crystal	space group	theory	result
Y4ZrCo5	P4/mmm	r²SCAN	main component Vzz of the EFG tensor at Zr 7.33 ×10²¹ V/m²; Zr-site field-gradient asymmetry parameter 0.00; magnitude of CQ(Zr) 31.2 MHz; Zr NQR frequency ν_NQR (highest line) 9.36 MHz
YRb2CsCl6	P21/c	r2SCAN+rVV10	main component Vzz of the EFG tensor at Cs -5.72 ×10²¹ V/m²; Cs-site field-gradient asymmetry parameter 0.98; magnitude of CQ(Cs) 0.474 MHz; Cs NQR frequency ν_NQR (highest line) 0.091 MHz; main component Vzz of the EFG tensor at Rb 3.09 ×10²¹ V/m²; Rb-site field-gradient asymmetry parameter 0.50
SrMgAg4Sn2	R-3m	r²SCAN	main component Vzz of the EFG tensor at Sr -0.13 ×10²¹ V/m²; Sr-site field-gradient asymmetry parameter 0.00; magnitude of CQ(Sr) 0.928 MHz; Sr NQR frequency ν_NQR (highest line) 0.155 MHz; main component Vzz of the EFG tensor at Mg 0.13 ×10²¹ V/m²; Mg-site field-gradient asymmetry parameter 0.00
Ag5Se	Cmmm	r²SCAN	main component Vzz of the EFG tensor at Se 3.76 ×10²¹ V/m²; Se-site field-gradient asymmetry parameter 0.27
CuPt4Sr2Ge3	P-4m2	r²SCAN	main component Vzz of the EFG tensor at Sr 0.77 ×10²¹ V/m²; Sr-site field-gradient asymmetry parameter 0.85; magnitude of CQ(Sr) 5.71 MHz; Sr NQR frequency ν_NQR (highest line) 0.893 MHz; main component Vzz of the EFG tensor at Cu 0.97 ×10²¹ V/m²; Cu-site field-gradient asymmetry parameter 0.00
Al2GaMg5	Cmcm	r²SCAN	main component Vzz of the EFG tensor at Ga 4.84 ×10²¹ V/m²; Ga-site field-gradient asymmetry parameter 0.05; magnitude of CQ(Ga) 20.0 MHz; Ga NQR frequency ν_NQR (highest line) 10.0 MHz; main component Vzz of the EFG tensor at Al 1.04 ×10²¹ V/m²; Al-site field-gradient asymmetry parameter 0.27
MnAs4	C2/m	r²SCAN	main component Vzz of the EFG tensor at Mn 2.85 ×10²¹ V/m²; Mn-site field-gradient asymmetry parameter 0.30; magnitude of CQ(Mn) 22.8 MHz; Mn NQR frequency ν_NQR (highest line) 6.72 MHz
PdRhCo2	P4/mmm	r²SCAN	main component Vzz of the EFG tensor at Co 2.88 ×10²¹ V/m²; Co-site field-gradient asymmetry parameter 0.00; magnitude of CQ(Co) 29.3 MHz; Co NQR frequency ν_NQR (highest line) 6.27 MHz; main component Vzz of the EFG tensor at Rh 0.23 ×10²¹ V/m²; Rh-site field-gradient asymmetry parameter 0.00
Cu2RhHf	I4/mmm	r²SCAN	main component Vzz of the EFG tensor at Hf 5.42 ×10²¹ V/m²; Hf-site field-gradient asymmetry parameter 0.00; magnitude of CQ(Hf) 442 MHz; Hf NQR frequency ν_NQR (highest line) 94.7 MHz; main component Vzz of the EFG tensor at Rh -16.1 ×10²¹ V/m²; Rh-site field-gradient asymmetry parameter 0.00
GaNiScN	P4/nmm	r²SCAN	main component Vzz of the EFG tensor at Sc 0.72 ×10²¹ V/m²; Sc-site field-gradient asymmetry parameter 0.00; magnitude of CQ(Sc) 3.86 MHz; Sc NQR frequency ν_NQR (highest line) 0.826 MHz; main component Vzz of the EFG tensor at Ni 3.49 ×10²¹ V/m²; Ni-site field-gradient asymmetry parameter 0.00
CuCsO	Cmcm	r2SCAN+rVV10	main component Vzz of the EFG tensor at Cs -11.8 ×10²¹ V/m²; Cs-site field-gradient asymmetry parameter 0.04; magnitude of CQ(Cs) 0.982 MHz; Cs NQR frequency ν_NQR (highest line) 0.210 MHz; main component Vzz of the EFG tensor at Cu -9.19 ×10²¹ V/m²; Cu-site field-gradient asymmetry parameter 0.12
Ta2VIr	P42/mmc	r²SCAN	main component Vzz of the EFG tensor at Ta 17.5 ×10²¹ V/m²; Ta-site field-gradient asymmetry parameter 0.72; magnitude of CQ(Ta) 1341 MHz; Ta NQR frequency ν_NQR (highest line) 272 MHz; main component Vzz of the EFG tensor at V -1.26 ×10²¹ V/m²; V-site field-gradient asymmetry parameter 0.00